We ran r2SCAN meta-GGA on NbMnCo2 (P4/mmm) and found that its Nb atomic magnetic moment μ(Nb) is -0.19 Bohr magnetons, its Mn atomic magnetic moment μ(Mn) is 3.53 Bohr magnetons and its Co atomic magnetic moment μ(Co) is 1.45 Bohr magnetons.

When FeNi2Pd9 (P4/mmm, no. 123) is calculated with r2SCAN meta-GGA, the Fe atomic magnetic moment μ(Fe) is 3.55 Bohr magnetons and the Ni atomic magnetic moment μ(Ni) is 1.03 Bohr magnetons.

We ran r²SCAN+rVV10 on Hg2PuCl8 (P-1, no. 2) and found that its Pu atomic magnetic moment μ(Pu) is 3.86 Bohr magnetons.

When SrUNbO6 (P-31c, no. 163) is calculated with r²SCAN+U, the U atomic magnetic moment μ(U) is 0.90 Bohr magnetons.

When CsLiPuBr5 (C2/c) is calculated with r²SCAN+U, the Pu atomic magnetic moment μ(Pu) is 4.81 Bohr magnetons.

When La3CoTe (P63/m, no. 176) is calculated with r²SCAN+rVV10, the La atomic magnetic moment μ(La) is 0.12 Bohr magnetons and the Co atomic magnetic moment μ(Co) is 1.41 Bohr magnetons.

When ZrNiRuGa (F-43m) is calculated with r2SCAN meta-GGA, the Ni atomic magnetic moment μ(Ni) is 0.43 Bohr magnetons and the Ru atomic magnetic moment μ(Ru) is 0.23 Bohr magnetons.

We ran r²SCAN+rVV10 on K2BiPuSe4 (P2/m) and found that its Pu atomic magnetic moment μ(Pu) is 4.84 Bohr magnetons.

When Ba3Al (Pnma, no. 62) is calculated with r2SCAN meta-GGA, the Al atomic magnetic moment μ(Al) is 0.30 Bohr magnetons.

When SrTiAsO (P63mc) is calculated with r2SCAN meta-GGA, the Ti atomic magnetic moment μ(Ti) is 0.52 Bohr magnetons and the As atomic magnetic moment μ(As) is -0.03 Bohr magnetons.

We ran r²SCAN+U on BaEu2CoO5 (Immm, no. 71) and found that its Eu atomic magnetic moment μ(Eu) is 6.08 Bohr magnetons and its Co atomic magnetic moment μ(Co) is 2.31 Bohr magnetons.

We ran r2SCAN meta-GGA on PaPuMoO6 (P-31c) and found that its Pa atomic magnetic moment μ(Pa) is 0.14 Bohr magnetons, its Pu atomic magnetic moment μ(Pu) is 4.02 Bohr magnetons and its Mo atomic magnetic moment μ(Mo) is 1.33 Bohr magnetons.

We ran r2SCAN meta-GGA on Am2(CO3)2(C2O4)·2H2O (Amm2, no. 38) and found that its Am atomic magnetic moment μ(Am) is 5.58 Bohr magnetons.

We ran r²SCAN+U on Ce3PuO4Cl4 (P4mm, no. 99) and found that its Pu atomic magnetic moment μ(Pu) is 4.41 Bohr magnetons.

We ran r2SCAN meta-GGA on TaFeCoPt (Pmmm) and found that its Ta atomic magnetic moment μ(Ta) is -0.45 Bohr magnetons, its Fe atomic magnetic moment μ(Fe) is 2.31 Bohr magnetons and its Co atomic magnetic moment μ(Co) is 0.55 Bohr magnetons.

We ran r²SCAN+rVV10 on Na3Ce3PuS8 (R-3m, no. 166) and found that its Ce atomic magnetic moment μ(Ce) is 0.83 Bohr magnetons and its Pu atomic magnetic moment μ(Pu) is 4.40 Bohr magnetons.

When CaCu3Ni4O12 (Im-3, no. 204) is calculated with r²SCAN+U, the Ni atomic magnetic moment μ(Ni) is 1.04 Bohr magnetons and the O atomic magnetic moment μ(O) is -0.11 Bohr magnetons.

When MnNiPd14 (P4/mmm, no. 123) is calculated with r2SCAN meta-GGA, the Mn atomic magnetic moment μ(Mn) is 4.15 Bohr magnetons and the Ni atomic magnetic moment μ(Ni) is 1.17 Bohr magnetons.

We ran r²SCAN+U on CaPu(BO3)2 (R-3) and found that its Pu atomic magnetic moment μ(Pu) is 3.61 Bohr magnetons.

When Hf2AuZn (P4/mmm, no. 123) is calculated with r2SCAN meta-GGA, the Hf atomic magnetic moment μ(Hf) is 0.36 Bohr magnetons and the Au atomic magnetic moment μ(Au) is 0.05 Bohr magnetons.

When YbPu(BO3)2 (R-3, no. 148) is calculated with r2SCAN meta-GGA, the Yb atomic magnetic moment μ(Yb) is -0.64 Bohr magnetons and the Pu atomic magnetic moment μ(Pu) is 4.18 Bohr magnetons.

When TiCoPtIn (F-43m, no. 216) is calculated with r2SCAN meta-GGA, the Ti atomic magnetic moment μ(Ti) is 0.11 Bohr magnetons, the Co atomic magnetic moment μ(Co) is 1.75 Bohr magnetons and the Pt atomic magnetic moment μ(Pt) is 0.16 Bohr magnetons.

We ran r2SCAN meta-GGA on Co2Ga (I4/mmm, no. 139) and found that its Co atomic magnetic moment μ(Co) is 1.74 Bohr magnetons and its Ga atomic magnetic moment μ(Ga) is -0.04 Bohr magnetons.

When BaCu3Rh4O12 (Im-3, no. 204) is calculated with r²SCAN+U, the Cu atomic magnetic moment μ(Cu) is 0.65 Bohr magnetons, the Rh atomic magnetic moment μ(Rh) is 0.48 Bohr magnetons and the O atomic magnetic moment μ(O) is 0.22 Bohr magnetons.

When Fe5Ni5Cu2 (C2/m, no. 12) is calculated with r2SCAN meta-GGA, the Cu atomic magnetic moment μ(Cu) is 0.07 Bohr magnetons.

We ran r2SCAN meta-GGA on Hf2Co3Zn (R-3m, no. 166) and found that its Hf atomic magnetic moment μ(Hf) is -0.28 Bohr magnetons and its Co atomic magnetic moment μ(Co) is 1.53 Bohr magnetons.

We ran r2SCAN meta-GGA on Sr2Ni2In (Cmmm, no. 65) and found that its Ni atomic magnetic moment μ(Ni) is 0.29 Bohr magnetons.

We ran r2SCAN meta-GGA on Sr4GeSb (C2/c, no. 15) and found that its Sb atomic magnetic moment μ(Sb) is 0.03 Bohr magnetons.

When MoCoNi4 (C2/m, no. 12) is calculated with r2SCAN meta-GGA, the Mo atomic magnetic moment μ(Mo) is 0.07 Bohr magnetons and the Co atomic magnetic moment μ(Co) is 1.95 Bohr magnetons.

We ran r²SCAN+U on TlLa2NiO6 (P21/c, no. 14) and found that its Ni atomic magnetic moment μ(Ni) is 1.07 Bohr magnetons.

We ran r²SCAN+rVV10 on NaHgNpCl6 (P312, no. 149) and found that its Hg atomic magnetic moment μ(Hg) is 0.28 Bohr magnetons and its Np atomic magnetic moment μ(Np) is 3.10 Bohr magnetons.

When RbFeCrF6 (C2, no. 5) is calculated with r²SCAN+U, the Fe atomic magnetic moment μ(Fe) is 3.50 Bohr magnetons and the Cr atomic magnetic moment μ(Cr) is 2.41 Bohr magnetons.